PBE predicts that the (0 0 1) face of monoclinic Cd1 Ni1 Sb4 [P2₁/c] (13.3-Å-thick slab) has an E_vac − EF of 4.12 eV.
PBEsol gives the (1 0 0) face of monoclinic B2 Co1 Ni1 [C2/m] (3.6-Å-thick slab) an E_vac − EF of 5.10 eV.
PBE+D3(BJ) predicts that a freestanding sheet of monoclinic Hf1 S2 Se2 Sn1 [Pm] (1L nanosheet) (remark: doubtful) has an E_vac − EF of 5.80 eV.
PBEsol predicts that the (1 1 0) face of cubic Fe1 Mn1 Pd1 Si1 [F4̄3m] (8.2-Å-thick slab) has an E_vac − EF of 4.76 eV.
PBEsol predicts that the (10-10) surface of PdTe2 [P-3m1] (14.0 Å film) has an E_vac − EF of 4.81 eV.
PBEsol predicts that the (110) surface of B2 NiMn [Pm-3m] (6.1 Å film) has an E_vac − EF of 4.66 eV.
LDA gives a freestanding sheet of monoclinic Hf1 Se4 W1 [Cm] (1L nanosheet) an E_vac − EF of 5.83 eV.
LDA predicts that the (0001) face of hcp elemental lithium [P6₃/mmc] (7.6-Å-thick slab) has an E_vac − EF of 3.49 eV. As measured, Li (phase not stated) has a work function of 2.9 eV (polycrystal, not well substantiated, field emission).
PBEsol gives the (1 1 0) face of L10 NiFe [P4/mmm] (7.1-Å-thick slab) an E_vac − EF of 4.38 eV.
LDA predicts that the (0 1 0) face of orthorhombic C2 Ti1 Zr1 [Pmmn] (7.2-Å-thick slab) has an E_vac − EF of 4.22 eV.
LDA predicts that the (001) surface of C54 TiSi2 [Fddd] (4.3 Å film) has an E_vac − EF of 4.21 eV. In experiments on TiSi2 (Fddd), the work function is 3.95 eV.
LDA gives the (001) surface of β-FeB [Pnma] (6.0 Å film) an E_vac − EF of 4.83 eV. As measured, FeB (Pnma) has a work function of 3.6 eV.